{"formula": "KIF2", "sg": "P63/mmc", "xc": "HSE06", "calculated band-gap energy [eV]": 3.1}
{"formula": "intermetallic ScIrFeGa", "sg": "F-43m", "xc": "BEEF-vdW", "E_f [eV/atom]": -0.5}
{"formula": "Cu2CaGeTe4", "sg": "I-42m", "case": "-1.6% biaxial strain in the (100) plane", "xc": "LDA", "volume [Å³ per atom]": 29}
{"formula": "ordered Cd0.25Hg0.75S", "sg": "I-42m", "xc": "r2SCAN", "E_f [eV/atom]": -0.4}
{"formula": "hcp Fe", "sg": "P63/mmc", "xc": "r2SCAN", "density of states N(E) averaged over approximately EF ± 0.4 eV [states/eV per atom]": 1.222, "highest zone-center phonon frequency of the computed cell [cm^-1]": 345.6}
{"formula": "Sc2In2Al3N7", "sg": "R3m", "xc": "optPBE-vdW", "electron effective mass [m_e]": 0.56}
{"formula": "Zr3Pt", "sg": "Pm-3n", "case": "on the lattice of Ti3Pt", "xc": "r2SCAN", "dimensionless electron–phonon coupling λel-ph": 0.980, "average distance an electron travels between collisions at 300 K [nm]": 2.440}
{"formula": "GaCl2Br", "sg": "C2/m", "xc": "rVV10", "remark": "without LO-TO splitting", "maximum zone-center phonon frequency (no LO-TO splitting) [cm^-1]": 403}
{"formula": "TaMoS2Se2", "sg": "P-6m2", "xc": "HSE06+D3(BJ)", "volume [Å³ per atom]": 19}
{"formula": "ZnRh2", "sg": "Fd-3m", "xc": "OFR2", "density of states N(E) averaged over approximately EF ± 0.2 eV [states/eV per atom]": 1.097}
{"formula": "intermetallic IrRhZnAl", "sg": "F-43m", "case": "-2.4% biaxial (110) strain at constant perpendicular cell length", "xc": "optB88-vdW", "density of states N(E) averaged over approximately EF ± 0.2 eV [states/eV per atom]": 0.247, "mean magnitude of the group velocity on the Fermi surface [10⁵ m/s]": 9.192, "E(ε) − E(0) [meV atom⁻¹]": 25.92, "direction-averaged in-plane stress σip (positive for tension) [GPa]": -13.38}
{"formula": "CoAuSn4", "sg": "P4/mmm", "xc": "PBEsol", "elastic stiffness c33 [GPa]": 130.2, "elastic stiffness c44 [GPa]": 19.46, "orientationally averaged unscreened plasma frequency [eV]": 4.978, "intraband plasma energy for polarisation parallel to the basal plane [eV]": 4.907, "intraband plasma energy for polarisation parallel to the c axis [eV]": 5.117, "orientation-averaged ρλ product [10⁻¹⁶ Ω m²]": 14.71}
{"formula": "indium gallium aluminum arsenide In2Ga2AlAs5", "sg": "Imm2", "xc": "PBEsol", "polycrystalline shear modulus in the Voigt-Reuss-Hill approximation [GPa]": 34.66, "E_Hill [GPa]": 88.00, "isotropic Poisson ratio (VRH)": 0.270, "calculated Vickers hardness (empirical relation) [GPa]": 5.234, "polycrystalline longitudinal elastic wave velocity vl [km/s]": 4.609}
{"formula": "intermetallic WRuIr2", "sg": "I-4m2", "xc": "HSE12s", "remark": "without LO-TO splitting", "maximum zone-center phonon frequency (no LO-TO splitting) [cm^-1]": 190}
{"formula": "MgPb3SnS5", "sg": "R3m", "case": "-3.6% uniaxial strain along [0001]", "xc": "PBE0-1/3", "calculated band-gap energy [eV]": 1.5}
{"formula": "intermetallic Hf4RhAu", "sg": "P4/mmm", "xc": "PBEsol", "density of states N(E) averaged over approximately EF ± 0.4 eV [states/eV per atom]": 0.614}
{"formula": "H4SnAs2F2", "sg": "C2/m", "xc": "r²SCAN+D3(BJ)", "remark": "without LO-TO splitting", "maximum zone-center phonon frequency (no LO-TO splitting) [cm^-1]": 2304}
{"formula": "lithium sodium indium iodide Li2NaInI4", "sg": "P2/m", "xc": "r²SCAN+SOC", "remark": "doubtful: it includes the strain energy of another functional's geometry", "E_f [eV/atom]": -1.3}
{"formula": "intermetallic Au3Ga", "sg": "Pm-3m", "xc": "PET-OMAD-S (machine-learned potential)", "volume [Å³ per atom]": 17}
{"formula": "rubidium calcium magnesium arsenide Rb2CaMgAs2", "sg": "P-4m2", "xc": "HSE06", "calculated minimum direct band gap [eV]": 1.881}
{"formula": "Cd2Hg2Se3Te", "sg": "Pm", "case": "-0.75% biaxial strain parallel to (100)", "xc": "PET-OMAD-S+D3(BJ) (machine-learned potential)", "volume [Å³ per atom]": 29}
{"formula": "HgTl2SiSe4", "sg": "I-42m", "case": "+3% biaxial strain parallel to (100)", "xc": "PET-OMat-S (machine-learned potential)", "E(ε) − E(0) [meV atom⁻¹]": 7.609, "direction-averaged in-plane stress σip (positive for tension) [GPa]": 1.355}
{"formula": "sodium lithium indium telluride NaLiIn2Te4", "sg": "I-4", "case": "applied [001]–[100] shear of +3%", "xc": "PBEsol+D3(BJ)", "calculated band-gap energy [eV]": 1.4}
{"formula": "intermetallic Cu2In", "sg": "Fd-3m", "xc": "r²SCAN+SOC", "volume [Å³ per atom]": 15}